At the r2SCAN meta-GGA level, diffusion of N along the Ir(111)–α-Al2O3(0001) coincidence boundary, Al2O3 being Al-terminated (matched at 3:1 surface cells, rotated by 30°, Al2O3 strained by -1.1% and -1.1%) (remark: this method missed its lab check; an idealized interface; the cell's two interfaces act on each other across the thin layer) shows an energy of the substitutional N above the most stable state of N there of 0.89 eV and an energy of the interstitial N above the most stable state of N there of 0.00 eV.

At the RPBE level, N diffusion along the Σ7 (321)[-111] symmetric tilt grain boundary in bcc Ta (remark: the same calculation in r2SCAN missed its lab check) shows an energy of the substitutional N above the most stable state of N there of 1.34 eV and an energy of the interstitial N above the most stable state of N there of 0.00 eV.

According to r2SCAN meta-GGA, N diffusion along the coincident-site Rh(111)/Si3N4(0001) heterointerface (β-Si3N4) (matched at 25:3 surface cells, rotated by 30°, Si3N4 strained by 2% and 2%) (remark: this method missed its lab check; an idealized interface) has an energy of the substitutional N above the most stable state of N there of 0.99 eV and an energy of the interstitial N above the most stable state of N there of 0.00 eV.

At the DFT (PBEsol) level, N diffusion along the coincidence interface of Ru(0001) with TiN(001) (matched at 16:11 surface cells, rotated by 4.3°, TiN strained by 3.1% and -0.2%) (remark: the same calculation in r2SCAN missed its lab check; an idealized interface) shows an energy of the substitutional N above the most stable state of N there of 0.05 eV and an energy of the interstitial N above the most stable state of N there of 0.00 eV.